CuPd9Zr2 (P4/mmm), Ti on the Zr site (Ti_Zr), 1 of 4 replaced | r2SCAN meta-GGA | mean density of states in a window of roughly ±0.4 eV centred on E_F: 0.612 states/eV per atom
(100) RhMnBaP2 surface (I-4m2), 3.9 Å slab | HSE06 hybrid DFT (remark: doubtful: it includes the strain energy of another functional's geometry) | specific surface energy: 0.44 J/m²